Simulation summary

hexagonal perovskite cesium vanadium trichloride, (11-20) face, 10.8-Å-thick slab by r2SCAN+rVV10 (remark: not the ground state) -> net spin moment 0.60 μB per atom